DFT results

Pb$_{3}$Br$_{4}$Cl$_{10}$ (No. 12) was studied in r2SCAN+rVV10, where its calculated band gap equals 1.94 eV.